First-principles data

| compound | space group | system | functional | remark | result | lab value |
|---|---|---|---|---|---|---|
| β-Sn3N4 | - | (0001) surface, 8.6 Å thick | r²SCAN | - | calculated lowest direct band-gap energy E_dir 0.343 eV | bulk Sn3N4 (γ, spinel, Fd-3m): band gap = 1.6 eV (direct, approximate) |
| Ta2VC3 | Immm | (001) surface, 18.6 Å film | PBE | - | calculated VBM–CBM gap 0.0 eV | - |
| double perovskite Ba2ZnMoO6 | - | neutral zinc on the molybdenum site, vs. pure elements, 40 atoms/cell | PBEsol | - | energy of formation 9.4 eV | - |
| WSSe | R3m | 2D sheet, 1-layer | SevenNet-l3i5+D3(BJ) (machine-learned potential) | - | E_form -0.7 eV per atom | - |
| In3PSb2 | P3m1 | - | r2SCAN+D4+SOC | - | DOS near EF (about ±0.4 eV) 0.041 states/eV per atom | - |
| alpha-PbO2-type SnO2 | - | (1 0 0) surface, 9.6 Å thick | HSE06 | - | ionization energy 9.1 eV | SnO2 (P42/mnm): ionisation energy = 8.6 eV |
| RuNiSi4 | P4/mmm | Pd substituting for Ru, 1 in 4 | PBEsol | - | substitution energy E_sub 0.0 eV | - |
| ordered HgS0.5Se0.25Te0.25 | Cm | (0 1 0) surface, 8.6 Å thick | MACE-MPA-0 (machine-learned potential) | - | E_surf 0.1 J m⁻² | - |
| ScAlAs2 | R-3m | substitutional sulfur impurity at the arsenic site, 25% S doping | optB86b-vdW | - | DOS near EF (about ±0.4 eV) 0.378 states/eV per atom | - |
| tetragonal AgInSe2 | - | (1 1 0) surface, 6.4 Å thick | r²SCAN | - | ⟨dNN⟩ 2.557 Å; film thickness (nucleus to nucleus) 5.041 Å; closest atom–atom distance 2.506 Å | - |
| ordered Si1.5Ge0.5C | I-4m2 | (1 0 0) surface, 9.8 Å thick | PBE+D3(BJ) | doubtful: it includes the strain energy of another functional's geometry | E_surf 1.4 J m⁻² | - |
| CuAu-ordered GaSb0.5As0.5 | - | substitutional tellurium impurity at the arsenic site, 1 in every 8 substituted | PBEsol | - | unit-cell parameter a 4.209 Å; unit-cell parameter c 5.927 Å; average distance from the dopant site to its 4 nearest neighbors 2.748 Å; per-atom volume change ΔV/V0 2.608 % | - |